r2SCAN gives fluorine incorporated in place of oxygen in the amorphous InGaZnO4 network (O site originally coordinated by Ga (1.83 Å) and two Zn (1.93, 1.96 Å), EF at the CBM, referenced to ½F2 and ½O2) (remark: a learned potential made the glass; not checked against measurements; one site in one model) an energy required to form the defect in charge state +1 of -1.03 eV.

r2SCAN on r2SCAN+rVV10 geometries predicts that a free-standing (100) film of 6 cation layers cut from polar orthorhombic (Pca21) HfO2 (polar axis c, with 1 NH3 taken up on each face per 25 Å² cell) (remark: not checked against measurements; sensitive to the arrangement of H) has an absolute vacuum-level difference between the two surfaces of 1.22 eV.